First-principles data

cobalt nickel silicide Co3Ni2Si10 (R-3m)
functional: LDA
remark: doubtful: it includes the strain energy of another functional's geometry
formation energy: -0.57 eV/atom

indium aluminum phosphide InAl2P3 (P3m1), nanosheet, 1 layer
functional: rVV10
formation energy: 0.21 eV/atom

Sn3Ge3P8 (P-6)
functional: PBE
remark: doubtful: it includes the strain energy of another functional's geometry
formation energy: 0.11 eV/atom

intermetallic SrPtZnGa (R3m)
functional: PET-OMat-S (machine-learned potential)
formation energy: -0.63 eV/atom

ZnHg2TeS2 (Imm2)
functional: r2SCAN
formation energy: -0.40 eV/atom

tin rhenium tungsten sulfide Sn2ReWS8, nanosheet
functional: PBEsol
formation energy: -0.29 eV/atom

Al3GaTe2SeS (P3m1)
functional: PBE+D3(BJ)
formation energy: -0.49 eV/atom

Sn4SiGe5 (R3m)
functional: PET-MAD-S 1.6 (machine-learned potential)
formation energy: 0.10 eV/atom